{"formula": "Al₂CrFe₅", "sg": "I4/mmm", "xc": "DFT (PBEsol)", "net moment [μB/atom]": 0.51}